Simulation summary

We ran DFT-LDA on trigonal InAl2P2Sb in P3m1 and found that its electronic DOS in a window of about ±0.2 eV centered on the Fermi energy is 0.126 states/eV per atom.
When tetragonal VO in P4/nmm is calculated with r2SCAN meta-GGA, the electronic DOS in a window of about ±0.2 eV centered on the Fermi energy is 0.628 states/eV per atom and the average Fermi velocity is 4.088 10⁵ m/s.
We ran HSE12 on cubic ZrIrP in F-43m and found that its calculated bandgap energy is 1.84 eV.
We ran r2SCAN meta-GGA on orthorhombic Al5P4Sb in Imm2 (remark: without LO-TO splitting) and found that its highest optical phonon frequency at Γ is 445 cm-1.
We ran HSE06 hybrid DFT on orthorhombic NbWMo3 in Cmcm and found that its atomic volume is 15.9 Å^3/atom.
We ran PET-OMat-S+D3(BJ) (machine-learned potential) on rhombohedral AlBP2 in R3m (at 2 GPa) and found that its atomic volume is 15.4 Å^3/atom.
We ran r2SCAN meta-GGA on orthorhombic Nb2CoSi2 in Immm and found that its λep is 0.354 and its electron mean free path (EMFP) at 300 K is 4.898 nm.
We ran optB88-vdW on orthorhombic TiPt4Al in Cmmm (+3% biaxial strain in the (001) plane, other dimensions held) and found that its electronic DOS in a window of about ±0.2 eV centered on the Fermi energy is 0.444 states/eV per atom.